DFT results

* interstitial F at the asymmetric 52.2° grain boundary (3 -4 0)/(2 -11 10) (Σ75) in bcc Mo, site ranked 92 of 129 from the most stable by a learned potential, 0.67 solute atoms per nm²: r²SCAN minimum F-Mo internuclear distance 2.07 angstrom, F solute Bader net charge -0.82 e, volume of the F solute's Voronoi cell 13.2 Å³